| Formula | Space group | Functional | Bandwidth of hyperbolic dispersion [eV] | Average imaginary part of the interband relative permittivity (800–2500 nm) |
|---|---|---|---|---|
| C18H12AuS12 | No. 2 | r2SCAN+rVV10 | 0.40 | 2.4 |
| Ti2Nb5Ru | No. 55 | r2SCAN | 0.00 | 50 |
| CrFeNi2 | No. 123 | r2SCAN | 0.00 | 42 |
| La4ScZn | No. 123 | r2SCAN | 0.00 | 43 |
| Zr3Se4 | No. 65 | r2SCAN | 0.00 | 22 |
| MoIr5Ga4 | No. 123 | r2SCAN | 0.00 | 40 |
| Hf3Rh2Sn3 | No. 189 | r2SCAN | 0.00 | 45 |
| La2RuZn | No. 38 | r2SCAN | 0.00 | 38 |
| LaMgRh2Ga2 | No. 164 | r2SCAN | 0.00 | 32 |
| Ti5Cu | No. 189 | r2SCAN | 0.00 | 50 |
| La8As3PTe4 | No. 166 | r2SCAN+rVV10 | 0.00 | 5.1 |
| ZnIn4Ga3 | No. 12 | r2SCAN | 0.00 | 99 |